Calculated properties

Calculations on La<sub>2</sub>CdZnSbPO<sub>2</sub> [I2<sub>1</sub>2<sub>1</sub>2<sub>1</sub>, #24] with PBEsol yield a ΔE<sub>f</sub> of -1.8 eV per atom.

With BLYP, we obtain for Ti<sub>4</sub>SbN<sub>2</sub>S [P-6m2, #187] (remark: doubtful: it includes the strain energy of another functional's geometry) a ΔE<sub>f</sub> of -1.3 eV per atom.

Calculations on BaCaZnP<sub>2</sub> [Cmc2<sub>1</sub>, #36] with HSE06 yield a ΔE<sub>f</sub> of -1.1 eV per atom.

Calculations on ZrCoNiZn [F-43m, #216] with PBEsol yield a ΔE<sub>f</sub> of -0.3 eV per atom.

Calculations on Ti<sub>3</sub>Mo<sub>2</sub>Al [P4/mmm, #123] with HSE06 (remark: doubtful: it includes the strain energy of another functional's geometry) yield a ΔE<sub>f</sub> of -0.2 eV per atom.

Calculations on Ti<sub>3</sub>Mo<sub>2</sub>C<sub>5</sub> [C2/m, #12] with optB88-vdW (remark: doubtful: it includes the strain energy of another functional's geometry) yield a ΔE<sub>f</sub> of -0.6 eV per atom.

With vdW-DF-cx, we obtain for Pd<sub>6</sub>AgGa<sub>2</sub> [Fmmm, #69] (remark: doubtful: it includes the strain energy of another functional's geometry) a ΔE<sub>f</sub> of -0.4 eV per atom.

Calculations on YSc<sub>2</sub>Ir<sub>3</sub> [P4/mmm, #123] with SOGGA (remark: doubtful: it includes the strain energy of another functional's geometry) yield a ΔE<sub>f</sub> of -0.8 eV per atom.

With LAK, we obtain for Ge4Se7O [P1] (remark: doubtful: it includes the strain energy of another functional's geometry) a ΔE<sub>f</sub> of -0.4 eV per atom.

With PBEsol, we obtain for CdHgZn<sub>3</sub>Te<sub>5</sub> [Cm, #8] a ΔE<sub>f</sub> of -0.3 eV per atom.

With r²SCAN, we obtain for NaRhSe<sub>2</sub> [R-3m, #166] a ΔE<sub>f</sub> of -0.8 eV per atom.

Calculations on TaNb<sub>3</sub>P<sub>4</sub> [Cm, #8] with PBEsol yield a ΔE<sub>f</sub> of -1.1 eV per atom.

Calculations on Ta<sub>5</sub>NbC<sub>3</sub>Se<sub>6</sub> [Cm, #8] with r2SCAN+D3(BJ) yield a ΔE<sub>f</sub> of -0.9 eV per atom.

Calculations on Hf<sub>5</sub>W [Cmmm, #65] with LDA yield a ΔE<sub>f</sub> of 0.1 eV per atom.

Calculations on Ba8Ir4CuAu3 [R3m] with optPBE-vdW (remark: doubtful: it includes the strain energy of another functional's geometry) yield a ΔE<sub>f</sub> of -0.3 eV per atom.

Calculations on Fe8Ni [I4/mmm] with PBEsol yield a ΔE<sub>f</sub> of 0.0 eV per atom.

With r2SCAN+D3(BJ), we obtain for LaTe2S [Cmcm] a ΔE<sub>f</sub> of -1.5 eV per atom.

With PET-OMat-S (machine-learned potential), we obtain for Ti<sub>2</sub>CoIrGe<sub>2</sub> [Pmc2<sub>1</sub>, #26] a ΔE<sub>f</sub> of -0.7 eV per atom.

Calculations on Cs<sub>2</sub>TaBr<sub>2</sub>I<sub>4</sub> [C2/m, #12] with SevenNet-l3i5 (machine-learned potential) yield a ΔE<sub>f</sub> of -1.2 eV per atom.

With r²SCAN, we obtain for VIrGa [P-62m] a ΔE<sub>f</sub> of -0.5 eV per atom.

With r²SCAN, we obtain for Sr<sub>2</sub>Cu<sub>4</sub>Ga<sub>3</sub>Sn [P-4m2, #115] a ΔE<sub>f</sub> of -0.3 eV per atom.

With HSE06, we obtain for Pb<sub>8</sub>Mg<sub>2</sub>TeS<sub>5</sub>Se<sub>4</sub> [Amm2, #38] a ΔE<sub>f</sub> of -0.7 eV per atom.

Calculations on YTlGeBr<sub>6</sub> [P312, #149] with mBEEF (remark: doubtful: it includes the strain energy of another functional's geometry) yield a ΔE<sub>f</sub> of -1.5 eV per atom.

Calculations on BeZnCd<sub>2</sub>SeTe<sub>3</sub> [Cm, #8] with r²SCAN yield a ΔE<sub>f</sub> of -0.5 eV per atom.

Calculations on MgZrNi<sub>2</sub>Bi<sub>2</sub> [I-42d, #122] with PBEsol yield a ΔE<sub>f</sub> of -0.4 eV per atom.

With PBEsol, we obtain for BaPbHf<sub>2</sub>O<sub>6</sub> [Imm2, #44] a ΔE<sub>f</sub> of -3.1 eV per atom.

Calculations on BaPdInGa [R3m, #160] with r²SCAN yield a ΔE<sub>f</sub> of -0.6 eV per atom.

With optPBE-vdW, we obtain for Sc<sub>2</sub>Rh<sub>4</sub>ZnSn [R-3m, #166] (remark: doubtful: it includes the strain energy of another functional's geometry) a ΔE<sub>f</sub> of -0.8 eV per atom.

Calculations on FePtMn<sub>2</sub>Ni<sub>4</sub> [Amm2, #38] with r²SCAN (remark: doubtful: it includes the strain energy of another functional's geometry) yield a ΔE<sub>f</sub> of -0.2 eV per atom.

With TM, we obtain for Ti<sub>3</sub>MoRh [Cmcm, #63] (remark: doubtful: it includes the strain energy of another functional's geometry) a ΔE<sub>f</sub> of -0.4 eV per atom.

With PBEsol, we obtain for Nb2WTiO8 [Cmmm] a ΔE<sub>f</sub> of -2.5 eV per atom.

Calculations on Fe4Co4Si3Ge [Pm] with HSE06 yield a ΔE<sub>f</sub> of -0.2 eV per atom.